{"formula": "ZnTe", "case": "Sb atom occupying a Zn lattice site, charge +1, no free-carrier scattering, 1e20 defects/cm³", "xc": "HSE06 (partly with r²SCAN force constants) + T-matrix and Boltzmann transport", "remark": "the same calculation in r2SCAN missed its lab check on dopants that give free carriers; the defect's scattering is probably a little low; from a small supercell, whose images affect the defect strongly", "lattice thermal conductivity at room temperature with a boundary scattering length of 20 nm [W/(m·K)]": 2.21, "lattice thermal conductivity at room temperature with a boundary scattering length of 100 nm [W/(m·K)]": 3.81, "lattice thermal conductivity at room temperature with a boundary scattering length of 1000 nm [W/(m·K)]": 5.59}